Within r2SCAN meta-GGA, Sr₂Cu₂IrO₅ (C2/m) is found to have an enthalpy of formation of -1.62 eV/atom.